Simulation summary

Calculations on the (001) surface of K2HgSnSe4 (I-42m) (10.4 Å film) with LDA yield an E_vac − E_VBM of 5.49 eV.

With PET-OMat-S (machine-learned potential), we obtain for a substitutional Li impurity at the Pb site (LiPb) in lead monoxide (PbO) (I4/m) (1 in 12) (remark: doubtful: it includes the strain energy of another functional's geometry) a substitution energy of -0.56 eV.

Calculations on VIr3In2 (P4/mmm) with PBEsol yield an a of 2.901 Å, a unit cell dimension c of 11.05 Å, a volumetric mass density of 15.31 g cm⁻³, a mean distance to the closest neighbouring atom of 2.701 Å and a smallest interatomic separation of 2.603 Å.

Calculations on the (1 1 0) facet of SrGeV2O8 (C2/m) (9.2 Å film) with BLYP (remark: doubtful: it includes the strain energy of another functional's geometry) yield an E_surf of 0.66 J/m².

With PBEsol, we obtain for Pb substituting for In in MgPt2In (P4/mmm) (1 in 8) a near-Fermi-level density of states (DOS, window half-width ≈ 0.4 eV) of 0.308 states/eV per atom.

With WC, we obtain for neutral interstitial Se (Se_i) in Hf2S3Se (Pm) (24-atom cell, from the pure elements) (remark: doubtful: it includes the strain energy of another functional's geometry) an E_f of 1.65 eV.

With PBEsol, we obtain for a film with its surfaces parallel to the (010) planes of VNi2Ge (about 8 Å thick (on the ordered crystal's own axes), with Co for the outermost Ni) a near-Fermi-level density of states (DOS, window half-width ≈ 0.2 eV) of 0.991 states/eV per atom.

With HSE06, we obtain for neutral antisite Na on the Hf sublattice (NaHf) (site 2 of 2) in NaBiHf2O6 (R3) (40-atom cell) a mean radial shift ⟨Δr⟩ of the defect's first neighbours (negative if inward) of 0.207 Å and a maximum host-atom displacement Δr_max of 0.668 Å.

With HSE06, we obtain for a substitutional Ge impurity at the P site (GeP) in CsGaP (Immm) (1 in 10) a near-Fermi-level density of states (DOS, window half-width ≈ 0.4 eV) of 0.169 states/eV per atom.

Calculations on the (1 0 0) facet of Y2Sc2Ge2N (I4/mmm) (8.5 Å film) with r2SCAN yield a mean distance to the closest neighbouring atom of 2.458 Å, a film thickness (nucleus to nucleus) of 6.781 Å and a smallest interatomic separation of 2.148 Å.

Calculations on Ta4SiSe8 (F-43m) with PET-MAD-S 1.6 (machine-learned potential) yield a polycrystalline longitudinal sound velocity of 3.764 km/s, a shear sound speed (polycrystalline) of 1.958 km/s and a Debye characteristic temperature from elastic data of 234.3 K.

Calculations on the (0 0 1) facet of Y3Fe4Ga4 (I-43m) (3.6 Å film) with PET-OMat-S (machine-learned potential) yield an E_surf of 1.43 J/m².

With r2SCAN, we obtain for Pb3CdTe4 (Cmmm) a polycrystalline shear modulus in the Voigt-Reuss-Hill approximation of 21.54 GPa, an E_VRH of 55.59 GPa, a ν_VRH of 0.291, a polycrystalline longitudinal sound velocity of 3.061 km/s, a shear sound speed (polycrystalline) of 1.663 km/s and a Debye characteristic temperature from elastic data of 171.9 K.

Calculations on InAlS2 (C2) with WC yield a calculated minimum direct band gap of 1.637 eV.

Calculations on Mg2HgHf3Ti3Ag3 (Cmm2) with HISS+SOC yield a volume of 19.2 Å³/atom.

With HSEsol, we obtain for the (0 0 1) facet of CuIn4 (P4/nbm) (11.5 Å film) a WF of 3.93 eV.

With BEEF-vdW, we obtain for a neutral Li interstitial (Li_i) in As2SSe2 (P-1) (50-atom cell, from the pure elements) (remark: doubtful: it includes the strain energy of another functional's geometry) an E_f of -1.15 eV.

With r²SCAN+rVV10, we obtain for SrCo2GeN (Cmcm) a volume of 14.2 Å³/atom.

Calculations on W2S3Te (C2/m) with r²SCAN-L yield a me* of 0.60 m₀.

With PBEsol, we obtain for a substitutional C impurity at the N site (CN) (next to 2 Ga, 3 Sc and 1 Y) in Y3Sc2GaN6 (Cm) (1 in 18) a substitution energy of 3.20 eV.

Calculations on the (010) surface of HgZn2SSe2 (Cm) (8.0 Å film) with HSE06 yield an E_surf of 0.27 J/m².

With HSE06, we obtain for a neutral Sn vacancy (site 2 of 2) in BaSn2O3 (Pca21) (24-atom cell) a calculated maximum gap around the Fermi energy of 1.483 eV and a calculated E_LUMO − E_HOMO of 0.140 eV.

Calculations on a substitutional Ga impurity at the Tl site (GaTl) in YbPdTl (P31m) (1 in 9) with r2SCAN yield a substitution energy of -0.46 eV.

With r²SCAN+D3(BJ), we obtain for a substitutional Ta impurity at the Mo site (TaMo) in SnMoO4 (I4_1md) (1 in 4) (remark: not the ground state; doubtful: the average over energy may be far from the value at the Fermi level itself, and can even change the other way) a near-Fermi-level density of states (DOS, window half-width ≈ 0.4 eV) of 0.128 states/eV per atom.

Calculations on the (1 0 0) facet of CrPtNi3 (C2/m) (6.3 Å film) with r2SCAN (remark: doubtful) yield a near-Fermi-level density of states (DOS, window half-width ≈ 0.2 eV) of 1.346 states/eV per atom.

Calculations on a substitutional Sc impurity at the Ta site (ScTa) (site 1 of 2) in SrTa4O11 (P6_322) (1 in 8) with r2SCAN yield a net spin magnetic moment per cell of 2 μB and a maximum local spin moment of 0.169 μB.

Calculations on a neutral Al vacancy (VAl) (next to 6 Al and 6 Cr) in TiCrAlC (P-6m2) (32-atom cell) with r2SCAN (remark: doubtful) yield a maximum local spin moment of 1.920 μB.

Calculations on a substitutional Se impurity at the Ga site (SeGa) in wurtzite gallium(III) phosphide (P6_3mc) (6.25% Se) with HSE06 yield a calculated E_LUMO − E_HOMO of 0.578 eV, a net spin magnetic moment per cell of 1 μB and a maximum local spin moment of 0.305 μB.

With optB88-vdW, we obtain for HgTeSe2 (C2/m) a calculated maximum gap around the Fermi energy of 0.231 eV and a calculated E_LUMO − E_HOMO of 0.231 eV.

With r²SCAN+rVV10, we obtain for a substitutional In impurity at the Mn site (InMn) (next to 3 Br and 3 Cl) in Mn2Cl2BrI (Cm) (1 in 8) (remark: doubtful: the moment doesn't fit the electron count, so bands are partly filled on this k-mesh) a net spin magnetic moment per cell of 4.222 μB and a maximum local spin moment of 4.563 μB.

With r²SCAN+D3(BJ)-ATM+SOC, we obtain for the (1 1 0) facet of Cs5HF4 (I4/m) (20.1 Å film) an E_vac − E_VBM of 3.12 eV.

Calculations on the (1 0 0) facet of Ca2Rh (I4/mcm) (10.4 Å film) with PBEsol yield a near-Fermi-level density of states (DOS, window half-width ≈ 0.2 eV) of 0.548 states/eV per atom.